DFT results

r²SCAN+rVV10 gives a P63/mmc CaIn2P2 (0001)/Fddd RuAl2 (001) junction a work of separation of 2.31 J/m², a shortest distance across of 2.70 Å and an interface dipole of 0.127 eV. r²SCAN+rVV10 with HSE06 band edges predicts that the P-3m1 Nd2O3 (01-11)/Fd-3m Si (111) heterojunction, lattice match 2 (remark: 4f levels left out) has a valence offset (film less substrate) of -3.07 eV and a conduction offset (film less substrate) of 1.08 eV. r²SCAN+rVV10 predicts that P-31m Ta2N(11-2-1) on Pm-3m Ti3InN(110) has a work of separation of 4.43 J/m², a shortest distance across of 2.07 Å and a contact potential of 0.794 eV. r²SCAN+rVV10 predicts that a Fm-3m Pd (111)/R-3m Sr3P2O8 (0001) junction (remark: this method failed a lab check: work of separation) has a work of separation of 0.724 J/m². r²SCAN+rVV10 with HSE06 band edges gives the Fm-3m KCl (100)/Cmcm KCuO2 (010) heterojunction a valence offset (film less substrate) of -1.38 eV and a conduction offset (film less substrate) of 2.27 eV. r2SCAN predicts that the amorphous SiO2/HfO2 interface modified by an oxide layer of 50 at.% Nd and 50 at.% W on a cation basis (remark: a learned potential made the glass) has a threshold shift of -0.322 V, an added thickness of 3.54 Å and an energy per cation from its crystalline oxide of -0.326 eV. r²SCAN+rVV10 predicts that a P63/mmc MgMoN2 (0001)/Fm-3m Li2O (111) junction has a work of separation of 2.83 J/m², a shortest distance across of 1.86 Å and an interface dipole of 2.82 eV. HSE06 with spin–orbit coupling gives In0.0625Ga0.9375N/Al0.3125Ga0.6875N on GaN(10−10) an electron barrier from the first layer into the second of 0.450 eV, a calculated first layer's gap of 2.99 eV and a calculated second layer's gap of 3.69 eV. r²SCAN+rVV10 with HSE06 band edges predicts that the Pnma LaRhO3 (100)/Pm-3m SrTiO3 (110) heterojunction has a valence offset (film less substrate) of 1.15 eV and a conduction offset (film less substrate) of -0.0398 eV. HSE06 with r²SCAN's spin-orbit shift gives a bilayer with InSe on top of PtSe2 a calculated lower sheet's gap of 1.74 eV and a calculated upper sheet's gap of 2.39 eV. r²SCAN+rVV10 gives a C2/m Nb6C5 (11-1)/Fm-3m Cu (100) junction a work of separation of 3.10 J/m², a shortest distance across of 2.03 Å and a contact potential of -0.962 eV. r²SCAN+rVV10 predicts that a P63/mmc Ti2AlC (0001)/Fd-3m ZnFe2O4 (111) junction has a shortest distance across of 1.97 Å. r²SCAN+rVV10 gives an I4/mmm Na2HgO2 (110)/P42/mnm SnO2 (100) junction, lattice match 3 a work of separation of 0.740 J/m², a shortest distance across of 2.06 Å and an interface dipole of -1.67 eV. r²SCAN+rVV10 predicts that a R-3c GaF3 (0001)/P63/mmc MoTe2 (0001) junction has a work of separation of 0.180 J/m², a shortest distance across of 3.06 Å and an interface dipole of 0.680 eV. r²SCAN+rVV10 with HSE06 band edges predicts that the I41/amd ScPO4 (100)/Fd-3m Si (111) heterojunction has a valence offset (film less substrate) of -4.89 eV and a conduction offset (film less substrate) of 0.704 eV. r2SCAN predicts that the AlSb (001)–Hf3Si2 interface has an interface energy of 0.824 J/m².